With PBE+D3(BJ), we obtain for a neutral Ge vacancy (site 1 of 2) in Ge3Si3N8 (space group C2) (28-atom cell) a net spin moment of the cell of 4 μB and a largest spin moment on one atom of 0.468 μB.
Calculations on the point defect Hg$_{In}$ in Sc$_{2}$InN$_{3}$ (space group P$\bar{3}$m1, #164) (+3% (0001) biaxial strain ({111} of the parent cubic lattice), 1 out of 4 replaced) with DFT-HSE06 (remark: doubtful) yield a net spin moment of the cell of 0.500 μB and a largest spin moment on one atom of 0.057 μB.